ordered Na1.5Li1.5As (Cmce) (temperature: 300) was studied in r²SCAN, where its lattice thermal conductivity in its best direction at 300 K by the Boltzmann equation in r2SCAN equals 0.87 W/(m K), its mean lattice thermal conductivity with one isotope of each element at 300 K by the Boltzmann equation in r2SCAN equals 0.86 W/(m K), its share of the heat-carrying phonons' scattering that is by four-phonon collisions at 300 K by the Boltzmann equation in r2SCAN equals 28.0 %, its free path beyond which half of the heat is carried at 300 K by the Boltzmann equation in r2SCAN equals 3.9 nm, its lattice thermal conductivity along a at 300 K by the Boltzmann equation in r2SCAN equals 0.84 W/(m K) and its lattice thermal conductivity along b at 300 K by the Boltzmann equation in r2SCAN equals 0.86 W/(m K).
Within r²SCAN, ScIr(BO3)2 (R-3) (temperature: 300) is found to have a lattice thermal conductivity in its best direction at 300 K by the Boltzmann equation in r2SCAN of 25.29 W/(m K), a mean lattice thermal conductivity with one isotope of each element at 300 K by the Boltzmann equation in r2SCAN of 22.86 W/(m K), a share of the heat-carrying phonons' scattering that is by four-phonon collisions at 300 K by the Boltzmann equation in r2SCAN of 2.5 %, a free path beyond which half of the heat is carried at 300 K by the Boltzmann equation in r2SCAN of 71.5 nm, a lattice thermal conductivity along a at 300 K by the Boltzmann equation in r2SCAN of 25.29 W/(m K) and a lattice thermal conductivity along b at 300 K by the Boltzmann equation in r2SCAN of 25.29 W/(m K).
Within r²SCAN, CsAlS2 (C2/c) (temperature: 300) is found to have a lattice thermal conductivity in its best direction at 300 K by the Boltzmann equation in r2SCAN of 1.98 W/(m K), a mean lattice thermal conductivity with one isotope of each element at 300 K by the Boltzmann equation in r2SCAN of 1.58 W/(m K), a share of the heat-carrying phonons' scattering that is by four-phonon collisions at 300 K by the Boltzmann equation in r2SCAN of 11.0 %, a free path beyond which half of the heat is carried at 300 K by the Boltzmann equation in r2SCAN of 33.0 nm, a lattice thermal conductivity along a at 300 K by the Boltzmann equation in r2SCAN of 1.98 W/(m K) and a lattice thermal conductivity along b at 300 K by the Boltzmann equation in r2SCAN of 1.98 W/(m K).
Dy2O2Se (P-3m1) (temperature: 300) was studied in r²SCAN, where its lattice thermal conductivity in its best direction at 300 K by the Boltzmann equation in r2SCAN equals 17.53 W/(m K), its mean lattice thermal conductivity with one isotope of each element at 300 K by the Boltzmann equation in r2SCAN equals 15.99 W/(m K), its share of the heat-carrying phonons' scattering that is by four-phonon collisions at 300 K by the Boltzmann equation in r2SCAN equals 6.0 %, its free path beyond which half of the heat is carried at 300 K by the Boltzmann equation in r2SCAN equals 45.4 nm, its lattice thermal conductivity along a at 300 K by the Boltzmann equation in r2SCAN equals 17.53 W/(m K) and its lattice thermal conductivity along b at 300 K by the Boltzmann equation in r2SCAN equals 17.53 W/(m K).
Within r²SCAN, BaGeSi (Pnma) (temperature: 300) is found to have a lattice thermal conductivity in its best direction at 300 K by the Boltzmann equation in r2SCAN of 1.20 W/(m K), a mean lattice thermal conductivity with one isotope of each element at 300 K by the Boltzmann equation in r2SCAN of 1.12 W/(m K), a share of the heat-carrying phonons' scattering that is by four-phonon collisions at 300 K by the Boltzmann equation in r2SCAN of 9.4 %, a free path beyond which half of the heat is carried at 300 K by the Boltzmann equation in r2SCAN of 21.4 nm, a lattice thermal conductivity along a at 300 K by the Boltzmann equation in r2SCAN of 1.02 W/(m K) and a lattice thermal conductivity along b at 300 K by the Boltzmann equation in r2SCAN of 1.20 W/(m K).
Within r²SCAN, PdPt7S8 (P-4) (temperature: 300) is found to have a lattice thermal conductivity in its best direction at 300 K by the Boltzmann equation in r2SCAN of 25.15 W/(m K), a mean lattice thermal conductivity with one isotope of each element at 300 K by the Boltzmann equation in r2SCAN of 26.97 W/(m K), a share of the heat-carrying phonons' scattering that is by four-phonon collisions at 300 K by the Boltzmann equation in r2SCAN of 13.1 %, a free path beyond which half of the heat is carried at 300 K by the Boltzmann equation in r2SCAN of 143.8 nm, a lattice thermal conductivity along a at 300 K by the Boltzmann equation in r2SCAN of 24.79 W/(m K) and a lattice thermal conductivity along b at 300 K by the Boltzmann equation in r2SCAN of 24.79 W/(m K).
Within r²SCAN, Sm3VO7 (P2_1/c) (temperature: 300) is found to have a lattice thermal conductivity in its best direction at 300 K by the Boltzmann equation in r2SCAN of 3.30 W/(m K), a mean lattice thermal conductivity with one isotope of each element at 300 K by the Boltzmann equation in r2SCAN of 2.69 W/(m K), a share of the heat-carrying phonons' scattering that is by four-phonon collisions at 300 K by the Boltzmann equation in r2SCAN of 6.5 %, a free path beyond which half of the heat is carried at 300 K by the Boltzmann equation in r2SCAN of 29.2 nm, a lattice thermal conductivity along a at 300 K by the Boltzmann equation in r2SCAN of 2.11 W/(m K) and a lattice thermal conductivity along b at 300 K by the Boltzmann equation in r2SCAN of 2.61 W/(m K).
SrNb2O4 (Pbcm) was studied in r²SCAN, where its lattice thermal conductivity in its best direction at 300 K by the Boltzmann equation in r2SCAN equals 28.88 W/(m K).
Au3NbTe4 (P-43m) (temperature: 300) was studied in r2SCAN+rVV10, where its lattice thermal conductivity in its best direction at 300 K by the Boltzmann equation in r2SCAN equals 2.64 W/(m K), its mean lattice thermal conductivity with one isotope of each element at 300 K by the Boltzmann equation in r2SCAN equals 2.65 W/(m K), its share of the heat-carrying phonons' scattering that is by four-phonon collisions at 300 K by the Boltzmann equation in r2SCAN equals 22.1 %, its free path beyond which half of the heat is carried at 300 K by the Boltzmann equation in r2SCAN equals 151.2 nm, its lattice thermal conductivity along a at 300 K by the Boltzmann equation in r2SCAN equals 2.64 W/(m K) and its lattice thermal conductivity along b at 300 K by the Boltzmann equation in r2SCAN equals 2.64 W/(m K).
La3Au3Bi4 (I-43d) (temperature: 300) was studied in r²SCAN, where its lattice thermal conductivity in its best direction at 300 K by the Boltzmann equation in r2SCAN equals 1.32 W/(m K), its mean lattice thermal conductivity with one isotope of each element at 300 K by the Boltzmann equation in r2SCAN equals 1.32 W/(m K), its share of the heat-carrying phonons' scattering that is by four-phonon collisions at 300 K by the Boltzmann equation in r2SCAN equals 4.9 %, its free path beyond which half of the heat is carried at 300 K by the Boltzmann equation in r2SCAN equals 53.5 nm, its lattice thermal conductivity along a at 300 K by the Boltzmann equation in r2SCAN equals 1.32 W/(m K) and its lattice thermal conductivity along b at 300 K by the Boltzmann equation in r2SCAN equals 1.32 W/(m K).
Within r²SCAN, BaHo2NiO5 (Immm) (temperature: 300) (remark: without scattering by spins) is found to have a lattice thermal conductivity in its best direction at 300 K by the Boltzmann equation in r2SCAN of 4.33 W/(m K), a mean lattice thermal conductivity with one isotope of each element at 300 K by the Boltzmann equation in r2SCAN of 3.64 W/(m K), a lattice thermal conductivity along a at 300 K by the Boltzmann equation in r2SCAN of 4.33 W/(m K), a lattice thermal conductivity along b at 300 K by the Boltzmann equation in r2SCAN of 3.68 W/(m K) and a lattice thermal conductivity along c at 300 K by the Boltzmann equation in r2SCAN of 2.88 W/(m K).
Within r2SCAN+rVV10, Rb2PbGe (C2) (temperature: 300) is found to have a lattice thermal conductivity in its best direction at 300 K by the Boltzmann equation in r2SCAN of 0.27 W/(m K), a mean lattice thermal conductivity with one isotope of each element at 300 K by the Boltzmann equation in r2SCAN of 0.24 W/(m K), a share of the heat-carrying phonons' scattering that is by four-phonon collisions at 300 K by the Boltzmann equation in r2SCAN of 15.6 %, a free path beyond which half of the heat is carried at 300 K by the Boltzmann equation in r2SCAN of 16.5 nm, a lattice thermal conductivity along a at 300 K by the Boltzmann equation in r2SCAN of 0.23 W/(m K) and a lattice thermal conductivity along b at 300 K by the Boltzmann equation in r2SCAN of 0.23 W/(m K).